1. Sc₄PdZnAl₂ in No. 166, neutral antisite zinc on the scandium sublattice (ZnSc) (next to 4 Al, 3 Pd and 1 Zn), 32-atom cell: DFT (r2SCAN) mean radial shift ⟨Δr⟩ of the defect's first neighbours (negative if inward) -0.061 Å, maximum displacement of a host atom from its unrelaxed position 0.344 Å
2. HfZrAg2 in P4mm, (110) surface, 9.7 Å film: DFT (r2SCAN) average nearest-neighbor distance 2.841 Å, height difference between the highest and lowest nuclei in the film 7.475 Å, separation of the closest pair of atoms 2.777 Å
3. SnGe7SeTe7 in P1, Sb substituting for Ge (site 4 of 7), 1 in 14: DFT-LDA calculated energy gap between occupied and unoccupied states 0.000 eV
4. chalcopyrite silver gallium sulfide in No. 122, scandium incorporated on the silver sublattice (ScAg), 1 in 16: DFT (PBEsol) (remark: doubtful: the moment doesn't fit the electron count, so bands are partly filled on this k-mesh) net μ_spin per cell 1.75 μB, largest atomic spin magnetic moment 0.544 μB
5. MgRh2In in Fm-3m: PBEsol+DMFT maximum PM-phase persistent d-shell moment 0.047 μB, largest equal-time local magnetic moment of any d shell 1.085 μB, quasiparticle mass enhancement 1/Z 1.141
6. RbNa2Au3Bi2 in R-3m: SOGGA11 polycrystalline shear modulus in the Voigt-Reuss-Hill approximation 13.44 GPa, VRH-averaged elastic modulus E 33.56 GPa, C11 39.96 GPa, C12 16.57 GPa, C13 14.35 GPa, C33 31.62 GPa
7. (1 0 0)-oriented InSn₃ surface in No. 139, 7.0 Å film: HISS electron work function 4.09 eV
8. Fe3Co2Pd in P4/mmm, (110) surface, 7.7 Å film: optB88-vdW (remark: doubtful: it includes the strain energy of another functional's geometry) surface energy σ 2.38 J/m²
9. Sn₂Ge₅ in No. 2: OFR2 DOS within ~0.4 eV of E_F 0.070 states/eV per atom
10. Ag3CuAl2 in P4mm, (110) surface, 4.3 Å film: HSEsol electron work function 4.29 eV
11. Ag2CdSiS2Se2 in Fmm2, (110) surface, 14.1 Å film: r2SCAN+rVV10 electron affinity 5.09 eV
12. (1 0 0)-oriented LaNiAgSi₂ surface in No. 129, 4.2 Å film: DFT (PBEsol) surface energy σ 1.46 J/m²
13. kesterite-type Cu₂ZnGeTe₄: hybrid DFT (HSE06) (remark: doubtful) calculated largest gap near E_F 0.668 eV, calculated energy gap between occupied and unoccupied states 0.668 eV
14. orthorhombic bismuth metasilicate in No. 36: hybrid DFT (HSE06) median energy of optical transitions 8.378 eV
15. Li₂CaAg₂As₂ in No. 166: DFT (PBEsol) C33 86.64 GPa, C44 23.49 GPa, ν_VRH 0.270, isotropic aggregate V_P 4.244 km s⁻¹, transverse sound velocity v_t of the polycrystalline aggregate 2.384 km s⁻¹, elastic Debye temperature θ_D 300.7 K
16. Mg₄SnTeSe₄ in No. 8: vdW-DF2 (remark: doubtful: it includes the strain energy of another functional's geometry) formation energy -1.08 eV/atom